First-principles data

low-density amorphous InGaZnO₄ (5.53 g/cm³), In atom (bonded to 5 O; 3.93 Å from the defect) at an O vacancy holding one H (charge -1; as H on metal; the missing O was bonded to 3 In and 1 Ga; nearest metals Zn at 1.4 Å, In at 1.8 Å, In at 2.3 Å, Ga at 3.0 Å and Ga at 3.5 Å) | HSE06 on r2SCAN geometries (remark: such values missed their lab check, which had only other elements; a learned potential made the glass; metals trap two of the electrons, and in HSE06 such forms are almost never as stable as charge +1; includes a lasting rearrangement of the glass) | indium-115 quadrupolar coupling C_Q 148 MHz